DFT results

clean Cu(111) surface, surface Cu atom (bonded to H and 9 Cu; level with the adsorbate-free surface's top heavy atom; one of 2 alike) beside the adsorbed product of the step GeH4 → GeH3* + H*, adsorbed at an areal density of 1.14/nm² by r2SCAN on r2SCAN+rVV10 geometries (remark: the product may have lower forms) => Bader charge of Cu (ground state) 0.07 e, Bader charge of Cu (with the core hole, counting its charge) 0.56 e